DFT results

## clean anatase TiO$_2$(101) surface, surface Ti atom (bonded to 5 O, and to C of the adsorbate; 0.7 Å below the adsorbate-free surface's top heavy atom) beside intact adsorbed pyrrole, adsorption density 0.86 nm⁻²
r2SCAN+rVV10 results
smallest bonded Ti–O distance: 1.83 Å
longest Ti-O bond distance: 2.07 Å
Ti–C bond length to the adsorbate: 2.74 Å